crystal; space group; case; functional; calculated band gap [eV]; measured
RuPt; P4/mmm; [100]–[001] shear strain: +6.75%; r2SCAN; 0.00; -
Sc3Ru2Ir; P4/mmm; in the unit cell of Sc3Ru2Ni; r2SCAN; 0.00; -
chalcopyrite MgSiP2; I-42d; +3% axial strain in the [100] direction; GLLB-SC; 2.29; unstrained MgSiP2 (chalcopyrite, I-42d): band gap 2.03 eV
HfIrGa5; P4/mmm; -; HSE06; 0.00; -